[r2SCAN with spin-orbit coupling] zinc germanium arsenide (ZnGeAs2) (P-4m2, no. 115): r2SCAN energy distance from EF to the closest Weyl or Dirac node = 0.08 eV, k-space separation of the Weyl nodes closest to the Fermi level (r2SCAN) = 0.005 Å⁻¹